Computed values

Compound, Space group, Functional, Mean distance between the germanium site and the 14 closest atoms [Å]
Fe10SnGe, C2/m, r²SCAN, 2.697